Calculated properties

Q: What does PBEsol on HSE06 geometries give for a Mn_Ge center in rutile GeO₂ (charge -1, spin 2, about D2h symmetry, nucleus: Ge with 6 O at 1.85 to 1.93 Å, 2.86 Å from the atom with the most spin, mean of 2 alike) (remark: the isotropic part lacks core polarization)?
A: The ⁷³Ge isotropic HF parameter a is -5.56 MHz and the ⁷³Ge dipolar hyperfine constant T (A∥ = a_iso + 2T) is -0.18 MHz.

Q: What does r2SCAN on r2SCAN+rVV10 geometries give for a surface Si atom (bonded to 4 N; 0.6 Å below the adsorbate-free surface's top heavy atom) beside reacted SF6 (split into F2S (on N) and 4 × F (on Si)) on bare (0001) face of beta-Si₃N₄ (surface concentration Γ = 0.67 nm⁻²) (remark: the surface is metastable, as it has a lower form; other products may be lower)?
A: The ground-state Bader charge of Si is 2.95 e and the Bader charge on Si in the core-hole state, including the charge of the hole is 2.62 e.

Task: estimate the PBE0-D3(BJ)//ωB97X-D3(BJ) result for the gas-phase dissociative electron attachment e⁻ + CoCp(C4H6) → Co(C4H6) + Cp⁻ (ligand: butadiene) (remark: not checked against measurements; the double hybrid and the other functionals disagree; a ground state's spin is unsure).
Answer: 0 K thermochemical threshold energy 1.94 eV

Q: What does RPBE on rescaled rev-vdW-DF2 geometries give for S* on Si-terminated TaSi₂(101̄2) (sulfur in the energetically favored site, area density 1.0 nm⁻²) (remark: the same calculation in rev-vdW-DF2 missed its lab check on pure metals)?
A: The binding energy of S on the surface with respect to gaseous H₂S − H₂ (negative when exothermic) is -1.70 eV.

Q: What does HSE06 give for the N_P-Hᵢ associate in GaP (charge 0, spin 1/2, about C3v symmetry, nucleus: H with 1 N at 1.04 Å, part of the defect, 2.12 Å from the atom with the most spin)?
A: The smallest-magnitude principal value of the ¹H hyperfine tensor is 17.1 MHz, the middle principal ¹H HFC value by magnitude is -57.1 MHz and the ¹H A-tensor principal component of greatest magnitude is -57.1 MHz.

Task: estimate the HSE06 on r2SCAN geometries result for a Ga atom (bonded to 4 O; 2.34 Å from the defect) at interstitial H (charge +1; as a hydroxyl; nearest metals Ga at 2.3 Å, In at 2.6 Å, In at 2.7 Å, In at 2.9 Å and In at 2.9 Å) in amorphous phase of In-Ga-Zn-O with 2:3:1 cation stoichiometry (remark: such values missed their lab check; a learned potential made the glass).
Answer: nuclear quadrupole coupling constant C_Q of ⁷¹Ga 19.6 MHz

Q: What does r2SCAN+rVV10//rev-vdW-DF2 give for MoH2Cp2 adsorbed on Mo(111) (remark: the same calculation in rev-vdW-DF2 missed its lab check on binding energies; an adsorbate's ring lies on the surface, and has nearly left its metal; some starts fell apart, so it may be short-lived)?
A: The adsorption Gibbs free energy ΔG_ads(T, p) at T = 200 °C and p = 10 Pa, harmonic approximation is -4.56 eV, the adsorption Gibbs free energy ΔG_ads(T, p) at T = 300 °C and p = 10 Pa, harmonic approximation is -4.28 eV and the adsorption Gibbs free energy ΔG_ads(T, p) at T = 400 °C and p = 10 Pa, harmonic approximation is -4.01 eV.

Task: estimate the r2SCAN result for the N_O-V_O associate in baddeleyite-type HfO₂ (3-fold Hf-coordinated O site (mean distance 2.08 Å) and 3-fold Hf-coordinated O site (mean distance 2.08 Å), total magnetic moment 0 μB for q = +3 and 1 μB for q = +2, metastable configuration for q = +2) (remark: one charge is never the lowest (negative U); the host also self-traps holes; such energies were too low in their lab check).
Answer: vertical transition energy for radiative hole capture, initial charge state +2 1.78 eV and vertical hole photoionization energy of the defect in charge state +3 4.05 eV

Q: What does r2SCAN give for an O atom (bonded to 2 Ga and 2 Zn; 3.02 Å from the defect) at an O vacancy (charge 0; the missing O was bonded to 2 Ga and 1 Zn; nearest metals Ga at 1.3 Å, Zn at 1.8 Å, Ga at 2.4 Å, Ga at 2.9 Å and Zn at 3.5 Å) in amorphous Ga-Zn oxide (Ga:Zn = 5:1) (remark: such values missed their lab check; a learned potential made the glass)?
A: The nuclear quadrupole coupling constant C_Q of ¹⁷O is 2.61 MHz and the EFG asymmetry parameter η is 0.60.

Task: estimate the RPBE//rev-vdW-DF2 result for Si3H8 adsorbed on Si-terminated MnP-type RhSi(011) (axes b < a < c) precovered with 12.6 Si per nm² (1.58 nm² cell) (remark: the same calculation in rev-vdW-DF2 missed its lab check on clean surfaces; an adsorbed state may be short-lived; it may split as it lands; the search may have missed a lower arrangement of the layer; it binds differently on the clean surface).
Answer: change in adsorption energy relative to the clean surface (positive = weaker binding) 0.16 eV

Q: What does HSE06 give for interstitial N in Aurivillius-phase SrBi2Ta2O9 [Cmc21] (remark: a lower state may be missing; this method missed its lab check)?
A: The highest stable charge q is 5 e and the lower limit of the stable charge states is -3 e.

Task: estimate the ωB97M-V/C-PCM//B3LYP-D4 result for ClO⁻-driven aqueous oxidation of Si-H in the Si(OSiH₃)(SiH₃)₂-H model cluster of native silicon oxide (multistep oxidation in 1 M etchant with 3 extra explicit solvent waters) (remark: this method missed its lab check; only the oxidant's O transfer was searched, and its Cl transfer may be much faster).
Answer: free energy of activation ΔG_act (25 °C, max. rise from reactants or any prior minimum) 61.9 kJ/mol and log10(k_Eyring/s⁻¹) per bond at 25 °C with 1 mol/L etchant 1.9

Q: What does r2SCAN with half a core hole give for an O atom (neighbours Ga at 1.84 Å (which has 4 O), Ga at 1.90 Å (5 O), Ga at 2.01 Å (5 O)) in amorphous form of Ga₂O₃ (pristine structure from quench run 7, 1 eV line broadening, absolute energy scale set by the measured peak of ZnO) (remark: not checked against measurements; a learned potential made the glass)?
A: The O K-edge σ_abs at peak 1 of 4 is 0.98 Mb, the O K-edge XANES peak height (absolute cross section, 2nd of 4 peaks) is 0.82 Mb, the photoabsorption cross-section σ at the 3rd of 4 O K-edge peaks is 1.13 Mb and the σ_peak (O K-edge, peak 4 of 4) is 0.63 Mb.

Task: estimate the PBEsol on r2SCAN geometries result for La migration by the vacancy mechanism in ZrSi2 [Cmcm] (on Si's site, paired with a vacancy of Si, axes c < a < b) (remark: not checked against measurements; activation energies built on it missed their lab check).
Answer: E_m along [100] 2.14 eV, upper-bound migration barrier for diffusion in the (010) plane 2.27 eV and E_m (3D), upper bound 3.62 eV

Task: estimate the transition-state theory with Eckart tunneling on PW6B95-D3(BJ)//ωB97X-D3(BJ) result for the reaction WO₂Cl₂ + CH₃C(O)OH → WO₂(CH₃C(O)O)Cl + HCl in the gas phase (remark: the same calculation in ωB97M-V missed its lab check on rates; a lower saddle may exist).
Answer: base-10 logarithm of the limiting high-pressure rate constant k_∞ in cm³ molecule⁻¹ s⁻¹ at 100 °C -18.8, base-10 logarithm of the limiting high-pressure rate constant k_∞ in cm³ molecule⁻¹ s⁻¹ at 200 °C -18.0, base-10 logarithm of the limiting high-pressure rate constant k_∞ in cm³ molecule⁻¹ s⁻¹ at 300 °C -17.4 and base-10 logarithm of the limiting high-pressure rate constant k_∞ in cm³ molecule⁻¹ s⁻¹ at 400 °C -16.9

Q: What does r2SCAN ΔSCF on r2SCAN+rVV10 geometries give for an N atom (bonded to 2 C and Si, and to Al of the surface) of intact adsorbed SiH3(NiPr2) on clean AlN(101̄0) (surface concentration Γ = 1.08 nm⁻²) (remark: not checked against measurements; at best metastable, as a reacted form is lower)?
A: The ΔBE(N 1s) vs. N bonded to 2 C and Si in SiH₃(NiPr₂)(g) is 1.19 eV, the initial-state component of the N 1s core-level binding energy shift, referenced to N bonded to 2 C and Si in isolated gas-phase SiH₃(NiPr₂) is 2.69 eV and the N 1s core-level shift, final-state (screening) term, referenced to N bound to 2 C and Si in gaseous SiH₃(NiPr₂) is -1.50 eV.